Calculated properties

[r²SCAN+SOC] SnAlCuSe₄ (No. 82), negative charge carriers (e⁻) (remark: The undoped crystal's own electrons and holes change the coefficient by 10 μV/K or more up to 10¹⁸ per cm³ at 900 K, and the second set's often at heavier doping and lower temperature too. Those values hang on the gap, and on giving electrons and holes the same relaxation time. r2SCAN usually makes a gap too narrow. HSE06 gives these bands a gap of 1.52 eV): highest power factor over relaxation time (with a coefficient of at least 100 microvolt per K, 300 K) = 1.8 ×10¹⁰ W/(m K² s)
[r2SCAN meta-GGA] InHg₂CuS₄ (No. 31): rms displacement along one axis at 298 K (Cu) = 0.138 Å, rms displacement along one axis at 298 K (Hg) = 0.160 Å, rms displacement along one axis at 298 K (In) = 0.116 Å, rms displacement along one axis at 298 K (S) = 0.116 Å
[HSE06+SOC] rhombohedral LaAlO3 (R-3c), holes: Seebeck coefficient at 600 K (doping 1e+18 per cm³) = 830 μV/K, Seebeck coefficient at 600 K (doping 1e+19 per cm³) = 632 μV/K, Seebeck coefficient at 600 K (doping 1e+20 per cm³) = 435 μV/K, Seebeck coefficient at 600 K (doping 1e+21 per cm³) = 243 μV/K
[r²SCAN+rVV10] Cs3SbO3 (P213): mean on site force constant (Cs) = 43 N/m, mean on site force constant (Sb) = 403 N/m, mean on site force constant (O) = 142 N/m
[r2SCAN meta-GGA] Ba₃P₂Se₄O₄ (No. 2): theoretical band gap = 1.76 eV
[r²SCAN+SOC] Ba₈As₅F (No. 82), p-type conduction (remark: The undoped crystal's own electrons and holes change the coefficient by 10 μV/K or more up to 10¹⁸ per cm³ at 900 K, and the second set's often at heavier doping and lower temperature too. Those values hang on the gap, and on giving electrons and holes the same relaxation time. r2SCAN usually makes a gap too narrow. HSE06 gives these bands a gap of 1.40 eV): Seebeck coefficient at 600 K (doping 1e+18 per cm³) = 629 μV/K, Seebeck coefficient at 600 K (doping 1e+19 per cm³) = 431 μV/K, Seebeck coefficient at 600 K (doping 1e+20 per cm³) = 241 μV/K, Seebeck coefficient at 600 K (doping 1e+21 per cm³) = 87 μV/K
[HSE06+SOC] Cd₂Hg₂MgTe₅ (No. 119): undoped Seebeck coefficient with scattering by density of states (600 K) = -646 μV/K, undoped Seebeck coefficient with scattering by density of states (900 K) = -426 μV/K
[r2SCAN meta-GGA] ZrMoSi (Pnma): plasma energy (a) = 3.3 eV, plasma energy (b) = 2.6 eV, plasma energy (c) = 3.0 eV
[r2SCAN meta-GGA] RuSr₄O₆ (No. 167) (remark: without LO-TO splitting): top optical phonon = 581 cm-1
[r²SCAN+U] BiMnO(AsO4) (P-1): mean phonon frequency (Bi) = 108 cm-1, mean phonon frequency (Mn) = 187 cm-1, mean phonon frequency (As) = 325 cm-1, mean phonon frequency (O) = 431 cm-1
[HSE06 hybrid DFT] LiBF4·H2O (Pnna), F 1s core level: binding energy from the valence band top = 681.42 eV
[r2SCAN meta-GGA] ZrY₂S₅ (No. 62): rms displacement along one axis at 0 K (Y) = 0.040 Å, rms displacement along one axis at 0 K (Zr) = 0.037 Å, rms displacement along one axis at 0 K (S) = 0.049 Å